Computed values

According to r²SCAN, orthorhombic Ho$_{2}$ZrS$_{5}$ [Pnma, No. 62] has a shear modulus G of 49.4 GPa, a modulus of elasticity of 126 GPa, a Poisson's coefficient ν of 0.27, a density of 5.99 g cm⁻³, a hydrostatic bulk modulus of 92.2 GPa and a universal anisotropy index A^U of 0.10.
According to r²SCAN, rhombohedral Ni$_{2}$S$_{3}$ (nickel(III) sulfide) [R$\bar{3}$c, No. 167] has a shear modulus G of 51.2 GPa, a modulus of elasticity of 133 GPa, a Poisson's coefficient ν of 0.30, a density of 4.77 g cm⁻³, a hydrostatic bulk modulus of 110 GPa and a universal anisotropy index A^U of 0.12.
At the r²SCAN level, La5Ge2Sb [I4/mcm] shows a shear modulus G of 26.9 GPa, a modulus of elasticity of 68.1 GPa, a Poisson's coefficient ν of 0.27, a density of 6.39 g cm⁻³, a hydrostatic bulk modulus of 47.9 GPa and a universal anisotropy index A^U of 0.17.
At the r²SCAN+U level, CsCoF3 [C2/m] shows a shear modulus G of 22.0 GPa, a modulus of elasticity of 57.2 GPa, a Poisson's coefficient ν of 0.30, a density of 4.96 g cm⁻³, a hydrostatic bulk modulus of 47.6 GPa and a universal anisotropy index A^U of 0.17.